{"formula": "RuMnIr6", "sg": "P4/mmm", "xc": "v2-sregTM", "net magnetization [Bohr magnetons per atom]": 0.00}